Simulation summary

formula & space group & case & theory & result \\
\hline
zinc blende silicon carbide & - & pair made of P incorporated on the Si sublattice and a Si vacancy defect, 3C polytype, charge 0, spin 3/2, about Cs symmetry & r2SCAN on HSE06 geometries & spin population summed over all C atoms 2.90 electrons; spin population summed over all P atoms 0.01 electrons; spin population summed over all Si atoms 0.10 electrons \\
cubic carbon (C) & Fd$\bar{3}$m, No. 227 & pair made of substitutional O and substitutional O, charge -1, spin 1/2, about Cs symmetry & PBEsol on HSE06 geometries & spin population summed over all C atoms 0.87 electrons; spin population summed over all O atoms 0.13 electrons \\